DFT results

According to vdW-DF3-opt1, CdI2-type HfSe2 has a cell volume per atom of 24.6 Å^3/atom.